HgReO3 (space group P4/nmm)
functional: r²SCAN+rVV10
ΔEf: -1.3 eV atom⁻¹

Y2FeS4 (space group P-1, no. 2)
functional: r²SCAN+rVV10
ΔEf: -1.8 eV atom⁻¹

Ga5Ta4O8 (space group Cmcm, no. 63), NSP calculation
functional: DFT (r2SCAN)
ΔEf: -1.9 eV atom⁻¹

In2SiSe5 (space group C222_1, no. 20)
functional: r²SCAN+rVV10
ΔEf: -0.6 eV atom⁻¹

dicobalt boride (space group I4/mcm, no. 140)
functional: DFT (r2SCAN)
ΔEf: -0.2 eV atom⁻¹

AlMo2N5 (space group P2/c, no. 13)
functional: DFT (r2SCAN)
ΔEf: -0.4 eV atom⁻¹

ZrSnS4 (space group P6_3/mmc, no. 194)
functional: r²SCAN+rVV10
ΔEf: -1.0 eV atom⁻¹

TaVSbTe6 (space group P3, no. 143)
functional: r²SCAN+rVV10
ΔEf: -0.3 eV atom⁻¹

CuS2 (space group P2/m)
functional: r²SCAN+rVV10
ΔEf: -0.2 eV atom⁻¹

La2ReO5 (space group P4/m, no. 83), NSP calculation
functional: DFT (r2SCAN)
ΔEf: -3.0 eV atom⁻¹

NiGaTe2 (space group P3m1, no. 156)
functional: r²SCAN+rVV10
ΔEf: -0.3 eV atom⁻¹

Ga2Sn2O3 (space group C2/m, no. 12)
functional: r²SCAN+rVV10
ΔEf: -1.5 eV atom⁻¹

NiCoS2 (space group P3m1, no. 156)
functional: r²SCAN+rVV10
ΔEf: -0.4 eV atom⁻¹

Mn13O16(PO4)2 (space group I4_122, no. 98)
functional: hybrid DFT (HSE06)
ΔEf: -2.0 eV atom⁻¹

CuMgV2O6 (space group Pca2_1, no. 29)
functional: r²SCAN+U
ΔEf: -2.3 eV atom⁻¹

W2Be3Si (space group P6_3/mmc, no. 194)
functional: DFT (r2SCAN)
ΔEf: -0.3 eV atom⁻¹

Y2Ni2S5 (space group R3, no. 146)
functional: r²SCAN+rVV10
ΔEf: -1.5 eV atom⁻¹

Na2TcPb (space group P-6m2, no. 187)
functional: DFT (r2SCAN)
ΔEf: -0.1 eV atom⁻¹

Li2B3O2N2F (space group Cmc2_1, no. 36)
functional: DFT (r2SCAN)
ΔEf: -2.1 eV atom⁻¹

Fe2Ga2Te5 (space group P4)
functional: r²SCAN+rVV10
ΔEf: -0.2 eV atom⁻¹

La2Mo2Te5 (space group C2/m)
functional: r²SCAN+rVV10
ΔEf: -1.1 eV atom⁻¹

Cu3Be2O5 (space group Pmmm, no. 47)
functional: r²SCAN+U
ΔEf: -1.7 eV atom⁻¹

Co2Be9Ge (space group P-4m2, no. 115)
functional: DFT (r2SCAN)
ΔEf: -0.1 eV atom⁻¹

CeNi2 (space group Fd-3m, no. 227)
functional: DFT (r2SCAN)
ΔEf: -0.3 eV atom⁻¹